SrMgCu<sub>2</sub>Ga<sub>2</sub> (P-3m1) | HSE12 | density of states within about 0.2 eV of the Fermi energy: 0.303 states/eV per atom
Fe<sub>4</sub>PtPd<sub>3</sub> (Pmma), point defect V<sub>Pd</sub> (q = 0) (site 2 of 3), calculated in a cell of 32 atoms | r²SCAN | density of states within about 0.4 eV of the Fermi energy: 0.697 states/eV per atom | spin polarisation of the electronic states near the Fermi level: -63.29 % | total spin moment m<sub>s</sub> of the cell: 55.56 Bohr magnetons | largest atomic spin magnetic moment: 3.316 Bohr magnetons